Relaxed structures from a DFT study of In on Ga's site at the Ga core of the perfect 60° dislocation in GaP (F-43m)

They can include metastable forms and reference structures, such as a clean host or a free molecule. Learned potentials proposed many of the starting structures, and made any amorphous part.

The defect in the dipole's cell (Ga287InP288), relaxed in r2SCAN:
576
Lattice="18.2202 -18.9769 -0.8794 21.7806 18.9769 0.4988 0 0 15.4207" pbc="T T T"
P 23.827 -0.444 -0.21
P 22.108 -3.579 0.006
Ga 17.616 -2.768 -0.012
Ga 24.322 -2.779 0.015
P 20.061 -6.728 0.146
Ga 22.278 -5.944 0.129
P 15.468 -3.607 0.069
P 19.859 -16.208 0.189
Ga 15.51 -15.416 0.241
Ga 22.147 -15.411 0.19
P 22.301 -13.038 0.218
Ga 24.573 -12.279 0.236
Ga 17.867 -12.249 0.243
P 17.904 -9.889 0.245
P 24.622 -9.881 0.215
Ga 20.12 -9.092 0.204
P 26.878 -6.651 0.194
Ga 15.635 -5.954 0.203
P 29.162 -3.294 0.184
P 15.651 -13.058 0.3
Ga 26.876 -9.076 0.255
Ga 29.13 -5.759 0.259
P 10.66 -0.655 0.264
Ga 13.526 -9.12 0.358
P 13.469 -6.792 0.36
Ga 11.185 -2.924 0.386
P 11.328 -9.897 0.479
Ga 31.622 -2.635 0.471
Ga 9.107 -6.127 0.586
P 38.897 -0.419 0.632
P 6.884 -6.779 0.691
P 9.095 -3.839 0.706
P 32.258 -0.315 0.706
Ga 34.57 0.426 0.664
Ga 4.981 -2.747 0.842
P 35.067 2.76 0.799
Ga 33.117 6.766 0.92
P 5.519 -0.429 1.036
Ga 7.869 0.298 1.043
Ga 1.177 0.424 1.008
Ga 30.915 3.802 0.979
P 30.891 6.1 1.017
P 8.489 2.631 1.107
Ga 28.669 9.885 1.119
P 28.786 2.948 1.2
Ga 10.909 3.317 1.232
P 10.88 5.774 1.213
Ga 26.489 6.826 1.203
P 13.131 9.086 1.235
P 26.457 9.148 1.218
P 24.335 5.949 1.306
Ga 13.124 6.659 1.284
P 19.872 9.08 1.331
Ga 15.386 9.877 1.305
Ga 22.088 9.887 1.306
P 22.145 12.249 1.335
P 15.449 12.271 1.31
Ga 24.36 13.071 1.295
P 15.618 2.728 1.413
Ga 17.831 3.544 1.442
Ga 24.435 3.597 1.385
P 17.691 5.915 1.361
Ga 19.908 6.713 1.358
Ga 17.721 13.036 1.352
P 17.917 15.405 1.411
P 24.532 15.426 1.374
Ga 20.204 16.216 1.418
P 13.863 -0.512 1.497
P 22.29 2.749 1.466
Ga 16.01 0.37 1.597
P 20.519 -0.426 1.686
P 27.16 -0.348 1.726
Ga 22.685 0.401 1.674
P 18.754 -3.575 1.938
Ga 20.94 -2.774 1.905
P 25.567 -3.521 1.984
Ga 14.346 -2.81 1.977
Ga 27.821 -2.663 2.041
Ga 29.091 0.821 2.031
Ga 18.793 -15.404 2.124
Ga 21.195 -12.246 2.146
P 21.242 -9.875 2.134
Ga 23.483 -9.093 2.133
P 16.744 -6.742 2.131
P 23.445 -6.712 2.072
Ga 18.933 -5.934 2.066
Ga 25.681 -5.903 2.099
P 16.548 -16.23 2.156
P 18.955 -13.04 2.163
Ga 14.6 -12.239 2.242
P 27.997 -9.917 2.201
Ga 16.809 -9.094 2.178
P 30.265 -6.615 2.216
P 14.614 -9.9 2.271
Ga 12.371 -6.03 2.304
P 12.255 -3.711 2.291
Ga 10.227 -9.156 2.428
Ga 32.555 -5.886 2.353
P 32.715 -3.498 2.404
P 10.201 -6.852 2.487
Ga 35.064 -2.752 2.465
Ga 5.843 -5.964 2.643
P 35.583 -0.417 2.579
Ga 37.869 0.405 2.569
P 5.93 -3.627 2.744
Ga 8.142 -2.968 2.674
Ga 31.394 0.676 2.691
Ga 34.118 3.642 2.753
P 34.177 5.971 2.826
P 2.208 -0.397 2.93
P 31.922 2.953 2.866
P 8.761 -0.702 2.996
Ga 4.501 0.413 2.961
P 5.014 2.752 2.994
Ga 7.365 3.474 3.029
Ga 29.802 6.838 2.967
P 29.773 9.146 3.025
Ga 27.645 3.763 3.078
P 7.467 5.873 3.05
P 27.606 6.074 3.102
Ga 9.751 6.626 3.121
Ga 12.007 9.925 3.143
P 12.169 2.611 3.197
P 14.301 5.888 3.234
Ga 23.226 6.74 3.238
P 16.517 9.08 3.241
P 23.183 9.095 3.226
Ga 25.373 9.924 3.16
P 25.41 12.262 3.209
Ga 12.618 0.24 3.314
P 25.567 2.803 3.306
Ga 14.404 3.496 3.301
P 21.034 5.923 3.29
Ga 16.539 6.697 3.276
Ga 18.757 9.869 3.258
P 18.823 12.24 3.276
Ga 21.064 13.044 3.272
P 21.26 15.407 3.336
Ga 23.508 16.242 3.317
P 18.988 2.748 3.397
Ga 21.171 3.561 3.375
P 17.19 -0.427 3.572
P 23.847 -0.415 3.641
Ga 19.362 0.394 3.574
Ga 25.977 0.478 3.602
Ga 17.616 -2.768 3.844
P 15.467 -3.607 3.924
P 22.118 -3.565 3.862
Ga 24.333 -2.759 3.868
P 19.861 -16.207 4.043
Ga 22.148 -15.41 4.044
P 20.066 -6.722 4.002
Ga 22.283 -5.934 3.984
P 29.165 -3.294 4.038
Ga 15.52 -15.415 4.099
P 22.302 -13.038 4.073
Ga 24.574 -12.278 4.091
Ga 17.87 -12.247 4.099
P 17.907 -9.886 4.1
P 24.623 -9.881 4.071
Ga 20.123 -9.088 4.059
Ga 26.877 -9.075 4.111
P 26.879 -6.65 4.05
Ga 15.634 -5.953 4.058
Ga 29.132 -5.758 4.114
P 10.66 -0.658 4.119
P 15.655 -13.056 4.155
Ga 13.526 -9.118 4.213
P 13.468 -6.791 4.215
Ga 11.184 -2.927 4.24
P 11.329 -9.895 4.333
Ga 31.628 -2.638 4.328
Ga 9.106 -6.129 4.441
P 6.883 -6.782 4.546
P 38.9 -0.419 4.487
Ga 34.584 0.424 4.523
P 9.095 -3.841 4.561
P 32.279 -0.323 4.571
Ga 4.981 -2.746 4.697
P 35.081 2.758 4.658
Ga 30.912 3.811 4.811
Ga 33.122 6.77 4.774
P 5.519 -0.428 4.891
Ga 7.868 0.3 4.898
Ga 1.179 0.426 4.863
P 30.897 6.107 4.87
P 8.489 2.632 4.962
P 28.752 3.006 4.972
Ga 26.494 6.813 5.046
Ga 28.666 9.883 4.974
Ga 10.909 3.317 5.087
P 10.88 5.774 5.069
Ga 13.123 6.659 5.139
P 13.131 9.085 5.091
P 26.459 9.136 5.067
Ga 24.457 3.602 5.226
P 17.691 5.916 5.217
P 24.334 5.952 5.162
Ga 19.908 6.715 5.213
P 19.871 9.081 5.186
Ga 15.386 9.876 5.16
Ga 22.087 9.888 5.161
P 22.144 12.249 5.19
P 15.45 12.269 5.166
Ga 17.721 13.035 5.206
Ga 24.359 13.072 5.152
P 24.531 15.427 5.23
P 15.616 2.728 5.269
P 22.309 2.753 5.312
Ga 17.828 3.544 5.299
P 17.918 15.404 5.266
Ga 20.205 16.216 5.273
P 13.861 -0.512 5.352
P 20.525 -0.421 5.54
Ga 16.009 0.37 5.452
Ga 22.693 0.407 5.528
P 27.164 -0.334 5.576
P 18.757 -3.571 5.793
P 25.573 -3.51 5.838
Ga 14.345 -2.81 5.833
Ga 20.943 -2.769 5.76
Ga 29.08 0.873 5.82
P 23.448 -6.706 5.927
Ga 18.935 -5.931 5.921
Ga 27.828 -2.652 5.895
P 16.559 -16.23 6.011
Ga 18.801 -15.402 5.979
P 18.958 -13.039 6.019
Ga 21.198 -12.243 6.001
P 21.245 -9.872 5.989
Ga 16.811 -9.092 6.032
Ga 23.485 -9.088 5.988
P 16.745 -6.74 5.986
Ga 25.684 -5.895 5.953
Ga 14.603 -12.238 6.096
P 14.615 -9.898 6.126
P 27.997 -9.916 6.057
P 30.265 -6.615 6.072
P 12.255 -3.711 6.146
Ga 12.371 -6.03 6.159
Ga 32.556 -5.888 6.209
Ga 10.227 -9.156 6.283
P 10.201 -6.852 6.342
P 32.717 -3.502 6.261
Ga 35.066 -2.754 6.32
P 35.593 -0.421 6.436
Ga 37.877 0.404 6.426
Ga 5.843 -5.965 6.497
Ga 8.142 -2.969 6.529
Ga 31.376 0.692 6.523
P 5.93 -3.628 6.599
Ga 34.114 3.646 6.599
P 31.912 2.965 6.704
P 34.18 5.973 6.68
P 2.207 -0.394 6.786
Ga 4.5 0.414 6.817
Ga 29.804 6.839 6.82
P 8.761 -0.702 6.851
P 5.014 2.753 6.851
Ga 7.365 3.475 6.885
Ga 27.648 3.768 6.903
P 7.467 5.873 6.906
P 29.773 9.147 6.879
P 27.607 6.078 6.956
Ga 9.751 6.626 6.976
Ga 12.007 9.925 6.999
Ga 25.376 9.916 7.01
P 12.168 2.61 7.053
P 14.3 5.888 7.089
P 21.035 5.925 7.144
Ga 16.538 6.698 7.131
Ga 23.226 6.741 7.093
P 16.516 9.081 7.096
P 23.183 9.095 7.081
Ga 18.756 9.87 7.114
P 18.822 12.241 7.132
P 25.411 12.257 7.061
Ga 21.062 13.045 7.127
Ga 12.618 0.239 7.17
P 18.996 2.751 7.248
P 25.571 2.809 7.158
Ga 14.401 3.496 7.156
Ga 21.182 3.563 7.224
P 21.259 15.408 7.192
Ga 23.506 16.246 7.171
P 17.191 -0.425 7.426
Ga 19.364 0.396 7.427
P 23.854 -0.409 7.497
Ga 25.986 0.486 7.459
P 22.121 -3.562 7.716
Ga 17.617 -2.766 7.698
Ga 24.337 -2.753 7.723
Ga 22.285 -5.931 7.839
P 15.468 -3.605 7.779
P 19.861 -16.206 7.902
Ga 15.525 -15.414 7.948
Ga 22.148 -15.41 7.902
P 22.302 -13.037 7.929
Ga 24.574 -12.277 7.947
P 24.623 -9.879 7.926
Ga 20.124 -9.086 7.914
P 20.068 -6.72 7.857
P 26.88 -6.647 7.905
Ga 15.635 -5.952 7.913
P 29.166 -3.289 7.893
P 15.657 -13.055 8.01
Ga 17.872 -12.246 7.953
P 17.909 -9.885 7.955
Ga 26.877 -9.073 7.966
Ga 29.132 -5.754 7.969
P 10.659 -0.657 7.975
Ga 13.527 -9.117 8.067
P 13.469 -6.79 8.07
Ga 11.184 -2.926 8.096
P 11.33 -9.894 8.188
Ga 31.626 -2.634 8.179
Ga 9.106 -6.129 8.296
P 38.9 -0.418 8.347
P 6.883 -6.782 8.401
P 9.095 -3.841 8.416
P 32.267 -0.316 8.403
Ga 34.577 0.424 8.369
P 35.088 2.757 8.499
Ga 4.981 -2.746 8.552
Ga 33.124 6.772 8.628
P 5.519 -0.428 8.746
Ga 1.179 0.426 8.721
Ga 30.916 3.816 8.656
P 30.899 6.111 8.723
Ga 7.868 0.299 8.753
P 8.489 2.631 8.818
P 28.757 3.006 8.788
Ga 28.667 9.882 8.829
Ga 10.908 3.317 8.943
P 10.88 5.774 8.924
Ga 26.496 6.812 8.901
P 13.131 9.086 8.946
P 26.46 9.136 8.922
P 24.335 5.954 9.018
Ga 13.123 6.659 8.995
P 19.871 9.082 9.041
Ga 15.387 9.877 9.016
Ga 22.086 9.888 9.015
P 22.144 12.25 9.045
P 15.45 12.269 9.023
Ga 24.358 13.075 9.002
P 15.615 2.728 9.121
Ga 17.827 3.545 9.149
Ga 24.457 3.604 9.079
P 17.691 5.916 9.071
Ga 19.907 6.715 9.067
Ga 17.721 13.036 9.063
P 17.918 15.404 9.124
P 24.531 15.429 9.083
Ga 20.205 16.216 9.13
P 13.862 -0.512 9.207
P 22.309 2.754 9.165
Ga 16.01 0.37 9.306
P 20.524 -0.42 9.394
P 27.17 -0.325 9.436
Ga 22.692 0.408 9.381
P 18.757 -3.571 9.647
Ga 20.943 -2.768 9.614
P 25.575 -3.506 9.693
Ga 14.346 -2.81 9.687
Ga 29.083 0.89 9.696
Ga 18.794 -15.403 9.837
P 21.245 -9.872 9.844
Ga 23.485 -9.088 9.843
P 16.746 -6.739 9.84
P 23.449 -6.705 9.782
Ga 18.936 -5.93 9.776
Ga 25.685 -5.893 9.808
Ga 27.829 -2.646 9.75
P 16.548 -16.229 9.869
P 18.956 -13.039 9.875
Ga 21.196 -12.243 9.856
P 27.997 -9.916 9.911
Ga 16.812 -9.091 9.887
P 30.265 -6.613 9.926
Ga 14.604 -12.235 9.951
P 14.617 -9.897 9.98
Ga 12.371 -6.029 10.014
P 12.255 -3.711 10.002
Ga 10.228 -9.156 10.138
Ga 32.554 -5.883 10.065
P 32.713 -3.495 10.116
P 10.201 -6.852 10.197
Ga 35.062 -2.75 10.176
P 35.578 -0.415 10.291
Ga 37.867 0.406 10.281
Ga 5.843 -5.963 10.352
Ga 8.143 -2.968 10.384
Ga 31.383 0.694 10.362
Ga 34.137 3.648 10.441
P 5.931 -3.626 10.454
P 31.945 2.962 10.531
P 34.182 5.975 10.534
P 2.209 -0.396 10.643
P 8.762 -0.702 10.706
Ga 4.501 0.413 10.672
P 5.014 2.752 10.706
Ga 7.365 3.475 10.74
Ga 27.644 3.768 10.711
Ga 29.806 6.838 10.674
P 29.774 9.146 10.735
P 7.467 5.873 10.761
P 27.608 6.077 10.813
Ga 9.751 6.627 10.831
P 12.17 2.611 10.908
P 14.301 5.888 10.944
Ga 23.225 6.741 10.949
P 23.182 9.096 10.935
Ga 12.007 9.926 10.854
Ga 25.371 9.93 10.857
P 25.409 12.266 10.912
Ga 12.619 0.241 11.025
P 25.57 2.809 11.013
Ga 14.404 3.496 11.011
P 21.033 5.925 10.998
Ga 16.539 6.697 10.986
P 16.517 9.08 10.952
Ga 18.757 9.869 10.97
P 18.823 12.24 10.988
Ga 21.064 13.044 10.983
P 21.26 15.407 11.048
Ga 23.508 16.243 11.027
P 18.987 2.749 11.099
Ga 21.169 3.563 11.071
P 17.19 -0.427 11.28
Ga 19.363 0.395 11.281
Ga 25.976 0.482 11.309
P 23.846 -0.411 11.351
P 15.468 -3.606 11.634
P 22.119 -3.564 11.571
Ga 17.616 -2.767 11.553
Ga 24.334 -2.755 11.577
P 20.066 -6.721 11.712
Ga 22.284 -5.933 11.694
P 29.163 -3.29 11.749
P 19.859 -16.207 11.756
Ga 15.511 -15.415 11.81
Ga 22.147 -15.411 11.756
P 22.301 -13.038 11.783
Ga 24.574 -12.278 11.802
Ga 17.869 -12.247 11.809
P 17.907 -9.886 11.81
P 24.623 -9.88 11.78
Ga 20.123 -9.088 11.77
Ga 26.877 -9.074 11.821
P 26.879 -6.649 11.759
Ga 15.635 -5.953 11.767
Ga 29.131 -5.756 11.824
P 10.66 -0.656 11.83
P 15.653 -13.056 11.866
Ga 13.526 -9.119 11.922
P 13.469 -6.791 11.925
P 11.329 -9.898 12.042
Ga 11.185 -2.925 11.951
Ga 31.621 -2.629 12.036
Ga 9.107 -6.126 12.151
P 38.896 -0.418 12.2
Ga 34.564 0.429 12.228
P 6.884 -6.778 12.255
P 9.095 -3.839 12.271
P 32.248 -0.305 12.264
Ga 4.981 -2.746 12.407
P 35.067 2.762 12.366
P 28.846 2.866 12.482
Ga 30.949 3.796 12.482
Ga 33.119 6.766 12.482
P 5.52 -0.428 12.602
Ga 7.869 0.3 12.608
Ga 1.177 0.425 12.575
P 30.893 6.094 12.576
P 8.49 2.632 12.673
Ga 26.484 6.841 12.74
Ga 28.668 9.886 12.684
Ga 10.91 3.317 12.798
P 10.88 5.775 12.779
Ga 13.124 6.659 12.85
P 13.131 9.086 12.801
P 26.453 9.158 12.766
Ga 24.43 3.598 12.922
P 17.691 5.916 12.927
P 24.335 5.951 12.874
Ga 19.908 6.714 12.923
P 19.872 9.081 12.897
Ga 15.387 9.877 12.871
Ga 22.088 9.888 12.871
P 22.145 12.249 12.901
P 15.45 12.271 12.877
Ga 17.721 13.036 12.918
Ga 24.36 13.071 12.86
P 24.533 15.426 12.94
P 15.618 2.729 12.978
P 22.286 2.749 13.01
Ga 17.831 3.545 13.007
P 17.917 15.405 12.978
Ga 20.204 16.216 12.985
P 13.863 -0.51 13.062
P 20.52 -0.425 13.249
Ga 16.01 0.371 13.161
Ga 22.687 0.402 13.238
P 27.142 -0.344 13.289
P 18.754 -3.574 13.502
P 25.567 -3.518 13.549
Ga 14.348 -2.807 13.542
Ga 20.94 -2.773 13.47
Ga 29.085 0.816 13.533
P 23.445 -6.71 13.637
Ga 18.933 -5.934 13.631
Ga 27.82 -2.662 13.607
P 16.547 -16.23 13.724
Ga 18.793 -15.404 13.691
P 18.954 -13.04 13.73
Ga 21.195 -12.245 13.711
P 21.243 -9.874 13.699
Ga 16.808 -9.094 13.742
Ga 23.483 -9.092 13.698
P 16.743 -6.742 13.696
Ga 25.682 -5.901 13.663
Ga 14.598 -12.24 13.807
P 14.613 -9.9 13.836
P 27.997 -9.916 13.766
P 30.264 -6.614 13.781
Ga 12.376 -6.024 13.869
Ga 32.554 -5.883 13.919
P 12.257 -3.706 13.857
Ga 10.24 -9.143 13.993
P 32.713 -3.495 13.97
Ga 35.062 -2.75 14.03
P 10.207 -6.842 14.052
P 35.576 -0.415 14.144
Ga 37.865 0.405 14.135
Ga 5.844 -5.964 14.208
Ga 8.143 -2.967 14.239
Ga 31.379 0.696 14.244
P 5.931 -3.627 14.31
Ga 34.099 3.644 14.313
P 31.891 2.969 14.419
P 34.174 5.971 14.391
P 2.208 -0.396 14.496
Ga 4.5 0.413 14.527
In 27.674 3.729 14.54
Ga 29.827 6.864 14.529
P 8.762 -0.701 14.561
P 5.014 2.752 14.561
Ga 7.365 3.474 14.595
P 7.467 5.873 14.616
P 29.788 9.167 14.589
P 27.612 6.191 14.657
Ga 9.751 6.626 14.686
Ga 12.007 9.926 14.709
Ga 25.375 9.919 14.721
P 12.17 2.611 14.763
P 14.301 5.888 14.8
Ga 16.539 6.697 14.841
Ga 23.225 6.74 14.805
P 16.517 9.081 14.806
P 23.183 9.094 14.791
Ga 18.757 9.869 14.824
P 18.823 12.24 14.842
P 25.411 12.259 14.772
Ga 21.064 13.044 14.838
Ga 12.62 0.24 14.881
P 25.447 2.738 14.875
Ga 14.404 3.496 14.866
Ga 21.18 3.561 14.935
P 21.035 5.923 14.855
P 21.26 15.407 14.902
Ga 23.508 16.243 14.882
P 18.994 2.749 14.959
P 17.19 -0.427 15.136
Ga 19.363 0.394 15.138
Ga 25.955 0.445 15.175
